[hybrid DFT (HSE06)] silicon(IV) oxide (P6322), substitutional Te impurity at the Si site, substituted fraction x = 1/12: ΔE_sub = 7.8 eV
[DFT (r2SCAN)] ScFeCo2C (P4/mmm): lattice parameter a = 3.811 Å, unit cell dimension c = 3.806 Å, mass density = 6.930 g/cc, mean nearest-neighbor separation = 2.062 Å, mean Fe–neighbor distance (2 nearest neighbors) = 1.903 Å
[hybrid DFT (HSE06)] CdPb4STe4 (11-20) (R-3m), d_slab = 6.6 Å: surface formation energy = 0.3 J/m²
[PET-OMAD-S (machine-learned potential)] Sn5Pd2La4 (C2/m): compression modulus = 66 GPa
[DFT (PBEsol)] Ga2Mg4N (I41/amd): mean atomic volume = 16 A^3/atom
[rev-vdW-DF2] Sn3Nb2S10 (C2/m), two-dimensional (2D) nanosheet, 1 monolayer: electron affinity (EA) = 5.7 eV
[HISS] IrAlF6 (R-3): theoretical bandgap energy = 5.8 eV
[r2SCAN+rVV10] CdHg2S3 (Imm2), (100) surface, 12.4 Å film: electron affinity (EA) = 4.9 eV
[DFT (PBEsol)] NaAlSe2 (C2/m), (001) surface, 11.3 Å film: theoretical lowest direct band-gap energy E_dir = 2.685 eV
[r2SCAN+D4] Ca2Al3 (Fdd2), (100) surface, 5.1 Å film: N(E) within ~0.2 eV of EF = 0.475 states/eV per atom
[hybrid DFT (HSE06)] anatase titanium(IV) oxide (I41/amd), substitutional La impurity at the Ti site, substituted fraction x = 1/10: theoretical widest gap in the density of states around EF = 2.532 eV, theoretical gap between the highest occupied and lowest unoccupied levels = 0.456 eV, net spin magnetization integrated over the cell = 1 Bohr magnetons, largest single-site spin moment (m_max) = 0.237 Bohr magnetons; vs measured: undoped TiO2 (anatase, I41/amd): band gap 3.2 eV
[MACE-MPA-0 (machine-learned potential)] PtPdCo6Ti8 (P2/m): E_f = -0.4 eV/atom
[DFT (r2SCAN)] Co3Cu3S8 (R-3m), Fe substituting for Cu (6-fold site), 1 in 6: N(E) within ~0.4 eV of EF = 0.469 states/eV per atom, spin polarisation of the electronic states near the Fermi level = -1.32 %, net spin magnetization integrated over the cell = 2.08 Bohr magnetons, largest single-site spin moment (m_max) = 2.042 Bohr magnetons
[DFT (r2SCAN)] Zr2TiN (Immm), (010) surface, 8.1 Å film: surface formation energy = 1.9 J/m²
[PET-MAD-S 1.6 (machine-learned potential)] Al3Pt3Zr2Hf (Amm2) (remark: doubtful: it relaxed to a cell whose proportions differ from the given one's by over 8%): modulus of rigidity (Hill average) = 53.14 GPa, E_VRH = 143.2 GPa, maximum zone-centre vibrational frequency of the computational cell = 317.9 cm⁻¹, excess enthalpy over a mechanical mixture of P-62m HfPtAl and P-62m ZrPtAl = -1.022 meV/atom, Poisson's ratio (Hill) = 0.347, speed of sound (longitudinal, polycrystalline) = 4.598 km/s
[HSE12] CaB2C2 (100) (I4/mcm), d_slab = 5.3 Å: theoretical bandgap energy = 2.9 eV
[r2SCAN+rVV10] D1a Ni4W (101), d_slab = 9.0 Å: N(E) within ~0.2 eV of EF = 0.860 states/eV per atom
[DFT (r2SCAN)] AlRh5Mg2B2 (P4/mbm): lattice parameter a = 9.324 Å, unit cell dimension c = 2.907 Å
[DFT (PBEsol)] Ca2SnO4 (Pbam), (100) surface, 5.7 Å film: E_vac − E_VBM = 5.3 eV
[DFT (r2SCAN)] alpha-UB2C (001), d_slab = 12.2 Å: mean nearest-neighbor separation = 1.735 Å, film thickness t from the outermost nuclear positions = 10.78 Å, smallest interatomic separation = 1.473 Å
[hybrid DFT (HSE06)] Co9Fe (P-6m2), substitutional Ni impurity at the Co site (site 5 of 5), 11.1% Ni doping: N(E) within ~0.4 eV of EF = 0.286 states/eV per atom, spin polarisation of the electronic states near the Fermi level = -22.62 %, net spin magnetization integrated over the cell = 19.43 Bohr magnetons, largest single-site spin moment (m_max) = 3.136 Bohr magnetons
[optB88-vdW] PtTaSe3Te (Cm), substitutional Nb impurity at the Ta site, 25% Nb doping: N(E) within ~0.4 eV of EF = 0.481 states/eV per atom
[MACE-MPA-0 (machine-learned potential)] Co2CuSrF8 (Cmmm): modulus of rigidity (Hill average) = 24.49 GPa, E_VRH = 64.71 GPa, Poisson's ratio (Hill) = 0.321, speed of sound (longitudinal, polycrystalline) = 4.791 km/s, speed of sound (shear waves, polycrystal) = 2.460 km/s, Debye temperature ΘD from the average sound velocity = 337.2 K
[r2SCAN+rVV10] MgCaK2As2 (P-4m2), substitutional Si impurity at the As site, substituted fraction x = 1/8: net spin magnetization integrated over the cell = 1 Bohr magnetons, largest single-site spin moment (m_max) = 0.450 Bohr magnetons
[DFT (PBEsol)] Sn2Te5 (100) (C2/m), d_slab = 11.7 Å: surface formation energy = 0.1 J/m²
[SevenNet-0 (machine-learned potential)] Ti4Co3 (P63/m) (remark: without LO-TO splitting): top zone-centre optical mode = 265 cm⁻¹
[DFT (PBEsol)] Ca3Al3Si2TaO14 (P321), Cd substituting for Al, 1 in 9: net spin magnetization integrated over the cell = 1 Bohr magnetons, largest single-site spin moment (m_max) = 0.188 Bohr magnetons
[DFT (r2SCAN)] LaLiGe2 (001) (Pnma), d_slab = 10.8 Å: N(E) within ~0.2 eV of EF = 0.187 states/eV per atom
[DFT (PBEsol)] lead tetraborate (Pmn21), substitutional Ga impurity at the Pb site, substituted fraction x = 1/4: ΔE_sub = 1.6 eV
[DFT (r2SCAN)] PtHfSi (P21/m): N(E) within ~0.4 eV of EF = 0.249 states/eV per atom
[hybrid DFT (HSE06)] CdSrBaAs2 (110) (Cmc21), d_slab = 8.7 Å: theoretical bandgap energy = 1.2 eV
[DFT (PBEsol)] SnCsSb (P63mc): elastic tensor component C13 = 14.12 GPa, elastic tensor component C33 = 37.14 GPa, elastic tensor component C44 = 15.37 GPa, Poisson's ratio (Hill) = 0.264, speed of sound (longitudinal, polycrystalline) = 2.795 km/s, speed of sound (shear waves, polycrystal) = 1.583 km/s